Simulation summary

Q: What does GGA-PBEsol give for H on C's site in 3C-SiC (F-43m) (neutral, 1 unpaired electron, H relaxed off the site) (remark: from a small supercell, whose images affect the defect strongly)?
A: The H self-force constant along the softest principal axis is 2.5 eV/Å², the on-site force constant of H along the intermediate principal axis is 3.3 eV/Å² and the on-site IFC of H (stiffest axis) is 6.8 eV/Å².

Q: What does r²SCAN give for the H_P defect in gallium monophosphide (GaP) (uncharged defect, hydrogen relaxed away from the ideal site, effectively an interstitial with an adjacent vacancy)?
A: The H self-force constant along the softest principal axis is 1.8 eV/Å², the on-site force constant of H along the intermediate principal axis is 2.2 eV/Å² and the on-site IFC of H (stiffest axis) is 2.9 eV/Å².